r²SCAN with HSE06's shift gives non-crystalline Hf–Ti–Al–La–O (16.8 at.% Hf, 7.7 at.% Ti, 5.3 at.% Al, 5.3 at.% La and 64.9 at.% O) (remark: a learned potential made the glass) a calculated Tauc band gap of 4.483 eV and a real part of the refractive index at 633 nm of 2.090.